Relaxed structures from a DFT study of COOH adsorbed on Ir(111) precovered with 1.2 (EtCp) per nm²

They can include metastable forms and reference structures, such as a clean host or a free molecule. Learned potentials proposed many of the starting structures, and made any amorphous part.

A slab (C15H19Ir150O2), relaxed in rev-vdW-DF2 with the first 100 atoms held:
186
Lattice="13.643 0 0 -6.8215 11.8152 0 0 0 27.5" pbc="T T F"
Ir 1.364 0.788 6
Ir 4.093 0.788 6
Ir 6.821 0.788 6
Ir 9.55 0.788 6
Ir 12.279 0.788 6
Ir 0 3.151 6
Ir 2.729 3.151 6
Ir 5.457 3.151 6
Ir 8.186 3.151 6
Ir 10.914 3.151 6
Ir -1.364 5.514 6
Ir 1.364 5.514 6
Ir 4.093 5.514 6
Ir 6.822 5.514 6
Ir 9.55 5.514 6
Ir -2.729 7.877 6
Ir 0 7.877 6
Ir 2.729 7.877 6
Ir 5.457 7.877 6
Ir 8.186 7.877 6
Ir -4.093 10.24 6
Ir -1.364 10.24 6
Ir 1.364 10.24 6
Ir 4.093 10.24 6
Ir 6.822 10.24 6
Ir 0 0 8.228
Ir 2.729 0 8.228
Ir 5.457 0 8.228
Ir 8.186 0 8.228
Ir 10.914 0 8.228
Ir -1.364 2.363 8.228
Ir 1.364 2.363 8.228
Ir 4.093 2.363 8.228
Ir 6.822 2.363 8.228
Ir 9.55 2.363 8.228
Ir -2.729 4.726 8.228
Ir 0 4.726 8.228
Ir 2.729 4.726 8.228
Ir 5.457 4.726 8.228
Ir 8.186 4.726 8.228
Ir -4.093 7.089 8.228
Ir -1.364 7.089 8.228
Ir 1.364 7.089 8.228
Ir 4.093 7.089 8.228
Ir 6.821 7.089 8.228
Ir -5.457 9.452 8.228
Ir -2.729 9.452 8.228
Ir 0 9.452 8.228
Ir 2.729 9.452 8.228
Ir 5.457 9.452 8.228
Ir 0 1.575 10.456
Ir 2.729 1.575 10.456
Ir 5.457 1.575 10.456
Ir 8.186 1.575 10.456
Ir 10.914 1.575 10.456
Ir -1.364 3.938 10.456
Ir 1.364 3.938 10.456
Ir 4.093 3.938 10.456
Ir 6.822 3.938 10.456
Ir 9.55 3.938 10.456
Ir -2.729 6.301 10.456
Ir 0 6.301 10.456
Ir 2.729 6.301 10.456
Ir 5.457 6.301 10.456
Ir 8.186 6.301 10.456
Ir -4.093 8.665 10.456
Ir -1.364 8.665 10.456
Ir 1.364 8.665 10.456
Ir 4.093 8.665 10.456
Ir 6.821 8.665 10.456
Ir -5.457 11.027 10.456
Ir -2.729 11.027 10.456
Ir 0 11.027 10.456
Ir 2.729 11.027 10.456
Ir 5.457 11.027 10.456
Ir 1.364 0.788 12.684
Ir 4.093 0.788 12.684
Ir 6.821 0.788 12.684
Ir 9.55 0.788 12.684
Ir 12.279 0.788 12.684
Ir 0 3.151 12.684
Ir 2.729 3.151 12.684
Ir 5.457 3.151 12.684
Ir 8.186 3.151 12.684
Ir 10.914 3.151 12.684
Ir -1.364 5.514 12.684
Ir 1.364 5.514 12.684
Ir 4.093 5.514 12.684
Ir 6.822 5.514 12.684
Ir 9.55 5.514 12.684
Ir -2.729 7.877 12.684
Ir 0 7.877 12.684
Ir 2.729 7.877 12.684
Ir 5.457 7.877 12.684
Ir 8.186 7.877 12.684
Ir -4.093 10.24 12.684
Ir -1.364 10.24 12.684
Ir 1.364 10.24 12.684
Ir 4.093 10.24 12.684
Ir 6.822 10.24 12.684
Ir -1.362 2.381 14.903
Ir 1.363 2.366 14.891
Ir 4.094 2.365 14.892
Ir 6.823 2.36 14.892
Ir 9.553 2.361 14.89
Ir -2.728 4.729 14.895
Ir -0.01 4.727 14.899
Ir 2.729 4.733 14.896
Ir 5.462 4.739 14.9
Ir 8.188 4.75 14.921
Ir -1.368 7.091 14.925
Ir 1.369 7.114 14.913
Ir 4.105 7.096 14.899
Ir 6.831 7.092 14.918
Ir -2.723 9.445 14.912
Ir 2.717 9.444 14.91
Ir 5.476 9.45 14.919
Ir 8.181 9.439 14.909
Ir 0.006 9.454 14.915
Ir -6.819 11.813 14.892
Ir -4.089 11.81 14.897
Ir -1.35 11.81 14.908
Ir 1.353 11.799 14.902
Ir 4.09 11.814 14.902
Ir 9.551 7.077 14.953
Ir 0.047 6.286 17.041
Ir 0.003 1.584 17.081
Ir 2.725 1.583 17.081
Ir 5.447 1.595 17.072
Ir 8.186 1.588 17.067
Ir 10.915 1.57 17.081
Ir 1.377 3.926 17.075
Ir 4.077 3.929 17.082
Ir 6.812 3.902 17.054
Ir 9.525 3.901 17.06
Ir -2.727 6.295 17.124
Ir 2.742 6.289 17.066
Ir 5.437 6.288 17.148
Ir -4.074 8.7 17.059
Ir -1.366 8.658 17.144
Ir 4.083 8.679 17.051
Ir -5.458 11.067 17.078
Ir -2.763 11.055 17.058
Ir 2.763 11.055 17.054
Ir 5.462 11.058 17.074
Ir -1.367 3.945 17.227
Ir -0.011 11.061 17.248
Ir 8.188 6.263 17.312
Ir 1.392 8.651 17.315
Ir 6.816 8.697 17.261
C -1.709 4.625 19.049
O -2.317 5.728 19.217
C 5.919 6.625 19.192
C -0.859 8.941 19.193
C 8.263 7.076 19.341
C 6.133 8.104 19.259
C 7.543 8.38 19.31
C 1.453 9.532 19.332
C -0.728 10.427 19.256
C 0.661 10.791 19.303
C 7.286 6.016 19.351
C 0.546 8.411 19.35
H 9.272 3.87 19.48
H 2.765 6.584 19.511
H 6.758 3.954 19.616
H 0.258 6.301 19.619
H -1.535 11.061 19.627
H 5.371 8.778 19.657
H 7.976 9.286 19.736
H 1.043 11.716 19.736
H 5.127 6.205 19.827
H 9.258 6.983 19.779
H -1.628 8.471 19.821
H 2.451 9.509 19.771
H -0.88 3.178 19.892
C 7.379 4.722 20.125
C 0.758 7.141 20.138
O -1.334 4 20.176
C 8.76 4.166 20.418
C 2.197 6.759 20.447
H 9.407 4.889 20.934
H 8.683 3.261 21.038
H 2.231 5.826 21.028
H 2.72 7.542 21.018
H 6.857 4.92 21.084
H 0.197 7.268 21.085

A slab (C15H19Ir150O2), relaxed in rev-vdW-DF2 with the first 100 atoms held:
186
Lattice="13.643 0 0 -6.8215 11.8152 0 0 0 27.5" pbc="T T F"
Ir 1.364 0.788 6
Ir 4.093 0.788 6
Ir 6.821 0.788 6
Ir 9.55 0.788 6
Ir 12.279 0.788 6
Ir 0 3.151 6
Ir 2.729 3.151 6
Ir 5.457 3.151 6
Ir 8.186 3.151 6
Ir 10.914 3.151 6
Ir -1.364 5.514 6
Ir 1.364 5.514 6
Ir 4.093 5.514 6
Ir 6.822 5.514 6
Ir 9.55 5.514 6
Ir -2.729 7.877 6
Ir 0 7.877 6
Ir 2.729 7.877 6
Ir 5.457 7.877 6
Ir 8.186 7.877 6
Ir -4.093 10.24 6
Ir -1.364 10.24 6
Ir 1.364 10.24 6
Ir 4.093 10.24 6
Ir 6.822 10.24 6
Ir 0 0 8.228
Ir 2.729 0 8.228
Ir 5.457 0 8.228
Ir 8.186 0 8.228
Ir 10.914 0 8.228
Ir -1.364 2.363 8.228
Ir 1.364 2.363 8.228
Ir 4.093 2.363 8.228
Ir 6.822 2.363 8.228
Ir 9.55 2.363 8.228
Ir -2.729 4.726 8.228
Ir 0 4.726 8.228
Ir 2.729 4.726 8.228
Ir 5.457 4.726 8.228
Ir 8.186 4.726 8.228
Ir -4.093 7.089 8.228
Ir -1.364 7.089 8.228
Ir 1.364 7.089 8.228
Ir 4.093 7.089 8.228
Ir 6.821 7.089 8.228
Ir -5.457 9.452 8.228
Ir -2.729 9.452 8.228
Ir 0 9.452 8.228
Ir 2.729 9.452 8.228
Ir 5.457 9.452 8.228
Ir 0 1.575 10.456
Ir 2.729 1.575 10.456
Ir 5.457 1.575 10.456
Ir 8.186 1.575 10.456
Ir 10.914 1.575 10.456
Ir -1.364 3.938 10.456
Ir 1.364 3.938 10.456
Ir 4.093 3.938 10.456
Ir 6.822 3.938 10.456
Ir 9.55 3.938 10.456
Ir -2.729 6.301 10.456
Ir 0 6.301 10.456
Ir 2.729 6.301 10.456
Ir 5.457 6.301 10.456
Ir 8.186 6.301 10.456
Ir -4.093 8.665 10.456
Ir -1.364 8.665 10.456
Ir 1.364 8.665 10.456
Ir 4.093 8.665 10.456
Ir 6.821 8.665 10.456
Ir -5.457 11.027 10.456
Ir -2.729 11.027 10.456
Ir 0 11.027 10.456
Ir 2.729 11.027 10.456
Ir 5.457 11.027 10.456
Ir 1.364 0.788 12.684
Ir 4.093 0.788 12.684
Ir 6.821 0.788 12.684
Ir 9.55 0.788 12.684
Ir 12.279 0.788 12.684
Ir 0 3.151 12.684
Ir 2.729 3.151 12.684
Ir 5.457 3.151 12.684
Ir 8.186 3.151 12.684
Ir 10.914 3.151 12.684
Ir -1.364 5.514 12.684
Ir 1.364 5.514 12.684
Ir 4.093 5.514 12.684
Ir 6.822 5.514 12.684
Ir 9.55 5.514 12.684
Ir -2.729 7.877 12.684
Ir 0 7.877 12.684
Ir 2.729 7.877 12.684
Ir 5.457 7.877 12.684
Ir 8.186 7.877 12.684
Ir -4.093 10.24 12.684
Ir -1.364 10.24 12.684
Ir 1.364 10.24 12.684
Ir 4.093 10.24 12.684
Ir 6.822 10.24 12.684
Ir -1.363 2.379 14.901
Ir 1.363 2.365 14.89
Ir 4.094 2.364 14.892
Ir 6.823 2.361 14.894
Ir 9.552 2.358 14.887
Ir -2.728 4.728 14.895
Ir -0.011 4.725 14.901
Ir 2.729 4.732 14.897
Ir 5.463 4.737 14.902
Ir 8.19 4.746 14.917
Ir -1.369 7.09 14.925
Ir 1.369 7.113 14.913
Ir 4.104 7.096 14.899
Ir 6.829 7.092 14.914
Ir 9.551 7.079 14.948
Ir -2.722 9.447 14.91
Ir 2.717 9.443 14.911
Ir 5.478 9.446 14.921
Ir 8.174 9.437 14.914
Ir 0.006 9.453 14.915
Ir -6.821 11.813 14.891
Ir -4.089 11.81 14.896
Ir -1.348 11.81 14.908
Ir 1.353 11.799 14.905
Ir 4.09 11.812 14.904
Ir 0.043 6.283 17.043
Ir 0.003 1.586 17.08
Ir 2.724 1.582 17.081
Ir 5.449 1.597 17.072
Ir 8.188 1.589 17.07
Ir 10.915 1.57 17.082
Ir 1.376 3.925 17.076
Ir 4.077 3.927 17.081
Ir 6.818 3.899 17.056
Ir 9.524 3.897 17.055
Ir -2.726 6.293 17.122
Ir 2.741 6.288 17.066
Ir 5.435 6.284 17.135
Ir -4.075 8.699 17.057
Ir -1.369 8.658 17.145
Ir 4.086 8.678 17.055
Ir -5.457 11.065 17.073
Ir -2.762 11.056 17.057
Ir 2.763 11.053 17.055
Ir 5.46 11.054 17.075
Ir -1.372 3.943 17.23
Ir -0.011 11.059 17.249
Ir 8.197 6.288 17.264
Ir 1.39 8.648 17.314
Ir 6.813 8.702 17.317
C -1.77 4.594 19.055
O -2.385 5.693 19.221
C 5.923 6.529 19.186
C -0.863 8.941 19.194
C 7.306 5.967 19.26
C 8.259 7.04 19.315
C 6.109 8.007 19.296
C 0.539 8.406 19.349
C 1.451 9.522 19.334
C -0.726 10.427 19.257
C 0.665 10.784 19.305
C 7.509 8.337 19.398
H 2.757 6.579 19.501
H 7.499 4.964 19.645
H 0.246 6.294 19.599
H -1.529 11.065 19.63
H 5.319 8.645 19.698
H 6.708 11.059 19.713
H 1.049 11.708 19.738
H 5.151 6.064 19.81
H 9.255 6.937 19.752
H -1.634 8.475 19.824
H 2.449 9.494 19.775
H -4.663 9.864 19.756
H -0.965 3.133 19.898
C 0.746 7.129 20.127
O -1.423 3.954 20.181
C 8.082 9.45 20.249
C 2.184 6.743 20.437
C 7.117 10.574 20.615
H 2.216 5.805 21.009
H 2.704 7.521 21.018
H 0.181 7.248 21.073
H 8.443 8.967 21.178
H 6.274 10.202 21.218
H -6.007 11.345 21.202

A slab (C15H19Ir150O2), relaxed in rev-vdW-DF2 with the first 100 atoms held:
186
Lattice="13.643 0 0 -6.8215 11.8152 0 0 0 27.5" pbc="T T F"
Ir 1.364 0.788 6
Ir 4.093 0.788 6
Ir 6.821 0.788 6
Ir 9.55 0.788 6
Ir 12.279 0.788 6
Ir 0 3.151 6
Ir 2.729 3.151 6
Ir 5.457 3.151 6
Ir 8.186 3.151 6
Ir 10.914 3.151 6
Ir -1.364 5.514 6
Ir 1.364 5.514 6
Ir 4.093 5.514 6
Ir 6.822 5.514 6
Ir 9.55 5.514 6
Ir -2.729 7.877 6
Ir 0 7.877 6
Ir 2.729 7.877 6
Ir 5.457 7.877 6
Ir 8.186 7.877 6
Ir -4.093 10.24 6
Ir -1.364 10.24 6
Ir 1.364 10.24 6
Ir 4.093 10.24 6
Ir 6.822 10.24 6
Ir 0 0 8.228
Ir 2.729 0 8.228
Ir 5.457 0 8.228
Ir 8.186 0 8.228
Ir 10.914 0 8.228
Ir -1.364 2.363 8.228
Ir 1.364 2.363 8.228
Ir 4.093 2.363 8.228
Ir 6.822 2.363 8.228
Ir 9.55 2.363 8.228
Ir -2.729 4.726 8.228
Ir 0 4.726 8.228
Ir 2.729 4.726 8.228
Ir 5.457 4.726 8.228
Ir 8.186 4.726 8.228
Ir -4.093 7.089 8.228
Ir -1.364 7.089 8.228
Ir 1.364 7.089 8.228
Ir 4.093 7.089 8.228
Ir 6.821 7.089 8.228
Ir -5.457 9.452 8.228
Ir -2.729 9.452 8.228
Ir 0 9.452 8.228
Ir 2.729 9.452 8.228
Ir 5.457 9.452 8.228
Ir 0 1.575 10.456
Ir 2.729 1.575 10.456
Ir 5.457 1.575 10.456
Ir 8.186 1.575 10.456
Ir 10.914 1.575 10.456
Ir -1.364 3.938 10.456
Ir 1.364 3.938 10.456
Ir 4.093 3.938 10.456
Ir 6.822 3.938 10.456
Ir 9.55 3.938 10.456
Ir -2.729 6.301 10.456
Ir 0 6.301 10.456
Ir 2.729 6.301 10.456
Ir 5.457 6.301 10.456
Ir 8.186 6.301 10.456
Ir -4.093 8.665 10.456
Ir -1.364 8.665 10.456
Ir 1.364 8.665 10.456
Ir 4.093 8.665 10.456
Ir 6.821 8.665 10.456
Ir -5.457 11.027 10.456
Ir -2.729 11.027 10.456
Ir 0 11.027 10.456
Ir 2.729 11.027 10.456
Ir 5.457 11.027 10.456
Ir 1.364 0.788 12.684
Ir 4.093 0.788 12.684
Ir 6.821 0.788 12.684
Ir 9.55 0.788 12.684
Ir 12.279 0.788 12.684
Ir 0 3.151 12.684
Ir 2.729 3.151 12.684
Ir 5.457 3.151 12.684
Ir 8.186 3.151 12.684
Ir 10.914 3.151 12.684
Ir -1.364 5.514 12.684
Ir 1.364 5.514 12.684
Ir 4.093 5.514 12.684
Ir 6.822 5.514 12.684
Ir 9.55 5.514 12.684
Ir -2.729 7.877 12.684
Ir 0 7.877 12.684
Ir 2.729 7.877 12.684
Ir 5.457 7.877 12.684
Ir 8.186 7.877 12.684
Ir -4.093 10.24 12.684
Ir -1.364 10.24 12.684
Ir 1.364 10.24 12.684
Ir 4.093 10.24 12.684
Ir 6.822 10.24 12.684
Ir 0.004 0.001 14.916
Ir 2.733 0.003 14.92
Ir -1.36 2.371 14.906
Ir 1.377 2.359 14.915
Ir 4.081 2.35 14.902
Ir 6.816 2.357 14.897
Ir 9.559 2.353 14.881
Ir -2.721 4.721 14.892
Ir -0.007 4.72 14.9
Ir 2.726 4.723 14.898
Ir 5.454 4.727 14.894
Ir 8.188 4.729 14.888
Ir -4.074 7.085 14.933
Ir -1.366 7.085 14.91
Ir 1.369 7.101 14.896
Ir 4.096 7.116 14.919
Ir 6.823 7.099 14.886
Ir -5.455 9.465 14.905
Ir -2.724 9.474 14.922
Ir 0.008 9.455 14.899
Ir 2.735 9.458 14.915
Ir 5.444 9.454 14.908
Ir -1.377 11.806 14.912
Ir 1.38 11.81 14.915
Ir 4.087 11.809 14.912
Ir 5.489 1.601 17.05
Ir -0.013 11.04 17.05
Ir -0.034 1.603 17.065
Ir 8.184 1.602 17.072
Ir 10.909 1.601 17.074
Ir 6.819 3.944 17.08
Ir 9.507 3.922 17.057
Ir 1.37 3.956 17.079
Ir 4.097 3.959 17.07
Ir -2.743 6.31 17.131
Ir 0.032 6.314 17.06
Ir 2.731 6.27 17.055
Ir 5.479 6.292 17.074
Ir 8.173 6.295 17.075
Ir -4.108 8.641 17.062
Ir 6.829 8.646 17.071
Ir -1.348 8.664 17.072
Ir 5.479 11.043 17.054
Ir -1.38 3.959 17.226
Ir 1.356 8.649 17.151
Ir -5.477 11.012 17.163
Ir 2.723 1.605 17.261
Ir 4.111 8.636 17.316
Ir -2.712 11 17.31
Ir 2.72 11.061 17.259
C -1.77 4.627 19.052
O -2.377 5.725 19.216
C 1.856 8.966 19.195
C -4.947 11.326 19.202
C 4.206 0.028 19.333
C 2.054 0.994 19.264
C 3.454 1.312 19.307
C 3.245 8.399 19.349
C 4.185 9.493 19.337
C 2.026 10.45 19.258
C -3.558 10.752 19.346
C 3.426 10.774 19.306
H -1.431 8.799 19.428
H 5.407 6.483 19.514
H 2.865 6.3 19.605
H -3.96 8.653 19.597
H 1.243 11.104 19.647
H 1.277 1.648 19.662
H 3.867 2.226 19.733
H 3.83 11.69 19.738
H 1.079 8.524 19.833
H 5.18 9.438 19.779
H -1.618 11.788 19.77
H -1 3.148 19.879
H -5.719 10.89 19.851
C 3.409 7.115 20.127
C -3.392 9.459 20.11
O -1.433 3.976 20.177
C 4.83 6.675 20.44
C -1.972 8.992 20.381
H -1.975 8.046 20.941
H -1.391 9.739 20.946
H 4.827 5.741 21.019
H 5.38 7.434 21.018
H 2.857 7.267 21.076
H -3.916 9.609 21.076
